Calculated properties

When MgPtAgIn (space group F-43m) is calculated with HSE06, the elastic constant C44 is 64.11 GPa and the Poisson's ratio (Hill average) is 0.362. We ran LDA on TlAuScLi (space group F-43m) (remark: doubtful: the gap is so narrow that the bands may be inverted) and found that its electron effective mass is 0.78 m_e. When PdSrTe (space group P-6m2) is calculated with AM05+SOC, the computed band gap is 0.0 eV. We ran vdW-DF3-opt2 on BaNi2Si2N (space group I4/mmm) (remark: without LO-TO splitting) and found that its highest zone-center phonon is 888 cm-1.